First-principles data

FeNi3Al2 (P-3m1) / r2SCAN / magnetic moment 0.00 Bohr magnetons per atom
NaNbS2 (P63/mmc, no. 194) / HSE06 / magnetic moment 0.00 Bohr magnetons per atom
Al5Mn8Nb3 (I4/mmm, no. 139) / r2SCAN / magnetic moment 1.38 Bohr magnetons per atom
Y2Ni8B2H3 (P6mm) / PBE / magnetic moment 0.00 Bohr magnetons per atom
Ti2VSb (Ama2) / r2SCAN / magnetic moment 0.00 Bohr magnetons per atom
B6Co21V2 (Fm-3m, no. 225) / r2SCAN (remark: the magnetic order is undecided) / magnetic moment 0.86 Bohr magnetons per atom
Au3CsNa2Sb2 (R-3m, no. 166) / HSE06 / magnetic moment 0.00 Bohr magnetons per atom
CoMn2WO6 (R3) / r²SCAN+U / magnetic moment 0.00 Bohr magnetons per atom
FFe5O7 (Cm, no. 8) / r²SCAN+U / magnetic moment 0.38 Bohr magnetons per atom
N4Ta3 (P21/m, no. 11) / PBE / magnetic moment 0.00 Bohr magnetons per atom
VSe (P63/mmc) / r2SCAN / magnetic moment 0.00 Bohr magnetons per atom
CoFe2GeO6 (R3) / r²SCAN+U / magnetic moment 0.30 Bohr magnetons per atom
I2Pb6Te5 (C2/m, no. 12) / r²SCAN+rVV10 / magnetic moment 0.00 Bohr magnetons per atom
CdCr2Te4 (Fd-3m, no. 227) / r2SCAN / magnetic moment 0.86 Bohr magnetons per atom
Ba2BiO6V (Cmc21, no. 36) / r2SCAN / magnetic moment 0.00 Bohr magnetons per atom
AuHP (R-3m, no. 166) / r2SCAN / magnetic moment 0.00 Bohr magnetons per atom
BeN2Ti (C2/m, no. 12) / r²SCANh / magnetic moment 0.00 Bohr magnetons per atom
CaCrF6Na (P6322, no. 182) / PBEsol (remark: the magnetic order is undecided) / magnetic moment 0.33 Bohr magnetons per atom
lithium tetrafluoroberyllate (Pmn21, no. 31) / r2SCAN / magnetic moment 0.00 Bohr magnetons per atom
Na4FeO2F3 (C2/m) / r²SCAN+U (remark: the magnetic order is undecided) / magnetic moment 0.50 Bohr magnetons per atom
Mg3Rh (P63/mmc, no. 194) / r2SCAN / magnetic moment 0.00 Bohr magnetons per atom
Gd6O12Te (R-3, no. 148) / r2SCAN / magnetic moment 0.00 Bohr magnetons per atom
GaGeNi5Zn (Pmm2, no. 25) / r2SCAN / magnetic moment 0.00 Bohr magnetons per atom
Cl2Cs2F4Pt (I4/mmm, no. 139) / r²SCAN+rVV10 / magnetic moment 0.00 Bohr magnetons per atom